Calculated properties

## α-cristobalite SiO2(101) with a single-silanol surface concentration of 4.9 × 10¹⁴ cm⁻², reaction O-BMe2* + NH3 → O-BMe(NH2)* + CH4 (co-reactant's ligand exchange; following O-H* + BMe3 → O-BMe2* + CH4; the grafted B is bonded to one O of the surface), simulation cell of area 1.63 nm²
r²SCAN+rVV10 results
remark: this method missed its lab check on barriers
barrier height ΔE‡ referenced to the adsorbed reactant state: 1.56 eV
ΔE‡ relative to separated reactants: 0.58 eV
backward activation energy from the adsorbed product complex: 2.04 eV

## OH-functionalized silicon (111) with a single Si-OH bond at each outermost atom, etch step (*Si)3Si(OH) + HF(g) + H2O(g) → (*Si)2SiF(OH) + *SiH + H2O(g) (HF breaking the Si-Si back bond, with H2O as the proton's relay), in-plane cell area of 1.15 nm²
HSE06-D3(BJ)//r²SCAN+rVV10 with a ωB97M-V cluster correction results
remark: r2SCAN+rVV10 missed its lab check on barriers; a higher saddle may lie on the way
ΔE‡ relative to the adsorbed reactants: 2.08 eV
E(TS) − E(separated reactants): 0.57 eV
backward barrier from the surface-bound products: 1.92 eV

## LaF3(0001), ligand transfer F* + AlCl(CH3)2 → CH3* + AlFCl(CH3), which hands CH3 to a top La atom (originally bonded to 9 F; already with 2 CH3 in place of as many F), 1.33 nm² cell
ωB97M-V//r²SCAN+rVV10 results
remark: r2SCAN+rVV10 missed its lab check on barriers; a higher saddle may lie on the way
intrinsic barrier from the adsorbed state: 2.09 eV
energy of the transition state relative to the isolated reactants: 0.22 eV
backward barrier from the adsorbed product state: 1.23 eV

## adsorbate-free α-Al2O3(1-102), etch step *OH + *OH → *O + H2O(g) (H2O forming from OH and a neighbouring OH; once the site has reacted with 2 HCl), in-plane cell area of 1.22 nm²
r²SCAN+rVV10 results
remark: not checked against measurements; the initial surface may have a lower form
ΔE‡: 1.55 eV
backward barrier from the surface-bound products: 0.08 eV

## 4H-SiC(11-20):H surface, reaction CH4(g) + H* → CH3* + H2(g) (exchange with a surface group; the two bonds swap partners) at a surface Si atom, simulation cell of area 1.07 nm²
rev-vdW-DF2//r²SCAN+rVV10 results
remark: not checked against measurements
barrier height ΔE‡ referenced to the adsorbed reactant state: 3.42 eV
ΔE‡ relative to separated reactants: 3.29 eV
backward activation energy from the adsorbed product complex: 3.07 eV
overall barrier for reaction and desorption, taken as the largest uphill energy difference from any earlier to any later state: 3.42 eV

## clean Ni(100) surface, etch step SF6(g) → 2 F (each on 2 Ni) + SF4 (on 2 Ni), where the SF4 is held only through its F, with no bond from its S to the surface (SF6 breaking its S-F bond), cell area 0.96 nm²
r²SCAN+rVV10 results
remark: not checked against measurements
intrinsic barrier from the adsorbed state: 0.28 eV
energy of the transition state relative to the isolated reactants: 0.00 eV
reverse reaction barrier: 3.37 eV
max_(i<j) (Ej − Ei) along the reaction path: 0.28 eV

## β-Si3N4(0001) with 6.0 NH2 and 6.0 NH per nm², etch step (*N)2(*NH)SnF + HF(g) + H2O(g) → (*N)2SnF2···*NH2 + H2O(g) (HF adding across the Sn-N back bond (to *NH), with H2O as the proton's relay; Sn in place of the reacting Si atom), 1.50 nm² cell
HSE06-D3(BJ)//r²SCAN+rVV10 with a ωB97M-V cluster correction results
remark: r2SCAN+rVV10 missed its lab check on barriers; a lower path may exist
ΔE‡ relative to the adsorbed reactants: 1.31 eV

## hydroxylated monoclinic-phase HfO2 (-111), OH site density 2.3 per nm² terminal plus 2.3 per nm² bridging, reaction O-H* + SiH2(NEt2)2 → O-SiH2(NEt2)* + HNEt2 (first ligand exchange), surface supercell of 1.31 nm²
rev-vdW-DF2//r²SCAN+rVV10 results
remark: r2SCAN+rVV10 missed its lab check on barriers; a barrierless path may exist; a higher saddle may lie on the way; a lower path may exist; the reference surface relaxed to a lower form
forward reaction barrier from the adsorbed state: 0.35 eV
apparent activation energy (TS relative to the separated reactants): -0.68 eV

## H-terminated Ge(100)-(2×1) with one H per dimer atom, reaction Ge-H* + SiH2(NEt2)2 → Ge-SiH2(NEt2)* + HNEt2 (ligand exchange on a hydrogen-ended surface), surface supercell of 1.28 nm²
HSE06-D3(BJ)//r²SCAN+rVV10 results
remark: not checked against measurements; a lower path may exist
forward reaction barrier from the adsorbed state: 0.57 eV
apparent activation energy (TS relative to the separated reactants): -0.22 eV
backward barrier from the adsorbed products: 0.42 eV
energetic span of the reaction path, desorption included (largest rise from any state to a later one): 0.57 eV

## (110)-oriented GaP with a clean surface, etch step COF2(g) → COF (on 1 P) + F (on 1 Ga) (COF2 breaking its C-F bond), cell area 1.25 nm²
HSE06-D3(BJ)//r²SCAN+rVV10 results
remark: not checked against measurements; the path starts from an adduct; the saddle covers only a later part of the step
intrinsic barrier from the adsorbed state: 0.18 eV
energy of the transition state relative to the isolated reactants: -0.42 eV
max_(i<j) (Ej − Ei) along the reaction path: 0.18 eV

## Ge(001)-2x1:H, reaction H(g) + H* → H2(g) (abstraction by a radical) at a surface Sn atom next to Ge, surface supercell of 2.56 nm²
r²SCAN+rVV10 results
remark: this method missed its lab check on barriers; no saddle was found
reaction barrier referenced to the starting point of the path: 0.00 eV

## GeSe2 in the amorphous state, reaction Ge-Se + HF → Ge-F + H-Se of one molecule with one Ge-Se bond, mean value for 3 representative bonds
r²SCAN+rVV10 results
remark: barely checked against measurements; a learned potential made the glass; probably about 0.2 eV too low, to judge by coupled cluster on molecules; a higher saddle may lie on the way
barrier to reaction from the molecule's energetically most favourable state beside the bond: 1.32 eV